Crystal & System & Method & Remark & Result \\
\hline
amorphous Al2O3 surface at a coverage of 7.2 F atoms per nm² & surface Al atom (bonded to F and 3 O, and to 2 F of the adsorbate; 3.4 Å below the adsorbate-free surface's top heavy atom) beside intact adsorbed WF6, adsorbate coverage of 0.90 per nm² & PBEsol ΔSCF on r²SCAN+rVV10 geometries & its lab check passed, but had no case like this; one small patch, and a learned potential made the glass; the surface is metastable, as it has a lower form; its calibration, in a metal, may not carry over; a bond of the surface opens & Al 2p3/2 binding energy (referenced to the vacuum level of the adsorbate-free surface, calibrated to one measured line) 81.20 eV \\
clean (110)-oriented RuAl surface & surface Al atom (bonded to 6 Ru and 4 Al, and to Cl of the adsorbate; 0.1 Å below the adsorbate-free surface's top heavy atom; one of 2 alike) beside reacted InCl3 (split into ClIn (on Ru) and 2 × Cl (on Al and Ru)), adsorbate coverage of 1.00 per nm² & RPBE ΔSCF on r²SCAN+rVV10 geometries & its lab check passed, but had no case like this; its calibration, in a metal, may not carry over; other products may be lower & Al 2p3/2 binding energy (referenced to the Fermi level, calibrated to one measured line) 72.34 eV \\
clean (110)-oriented NiAl surface & surface Al atom (bonded to 6 Ni and 4 Al, and to Br of the adsorbate; 0.1 Å above the adsorbate-free surface's top heavy atom; one of 4 alike) beside intact adsorbed TiBr4, adsorbate coverage of 1.08 per nm² & r²SCAN ΔSCF on r²SCAN+rVV10 geometries & its lab check passed, but had no case like this; its calibration, in a metal, may not carry over & Al 2p3/2 binding energy (referenced to the Fermi level, calibrated to one measured line) 72.76 eV \\
bare Al(111) surface & surface Al atom (bonded to 8 Al, and to O of the adsorbate; 0.1 Å above the adsorbate-free surface's top heavy atom; one of 2 alike) beside reacted MoO2Cl2 (split into ClMo (on Al), 2 × O (on Al) and Cl (on Al)), adsorbate coverage of 0.91 per nm² & r²SCAN ΔSCF on r²SCAN+rVV10 geometries & its lab check passed, but had no case like this; other products may be lower & Al 2p3/2 binding energy (referenced to the Fermi level, calibrated to one measured line) 73.20 eV; Al 2p3/2 relative binding energy (substrate line set to zero) 0.55 eV; Al 2p3/2 CLS in the initial-state approximation, relative to the substrate peak 0.52 eV; Al 2p3/2 final-state shift vs. the substrate line 0.03 eV \\